Task: estimate the GGA-PBEsol result for Co3 Fe1 [Cmmm, no. 65] (uniaxially strained by +1.5% along [001]).
Answer: maximum first-shell Fe–neighbour separation r_max 2.518 Å and mean transverse normal strain -0.454 %

Q: What does GGA-PBEsol give for Co2 Fe5 [Fmmm, no. 69] (biaxially strained by +1.6% in the (001) plane)?
A: The maximum first-shell Fe–neighbour separation r_max is 2.461 Å and the strain perpendicular to the (001) plane is -1.173 %.